Calculated properties

With ωB97M-V/SMD//B3LYP-D4, we obtain for the transition state in the aqueous cleavage of the Hf-N bond of HfF3-NH2 (a cluster model of the oxidised surface of a nitride of Hf) by acid hydrolysis with H3O⁺ (3 further explicit waters, etchant at 1 mol/L, hydrolysis; at this point: Hf-N breaks and H transfer) a WBI of the Hf–N bond to the leaving group of 0.13, an IAO partial charge of the central Hf of 1.86 e and a charge of the departing N atom in the intrinsic atomic orbital basis of -0.84 e.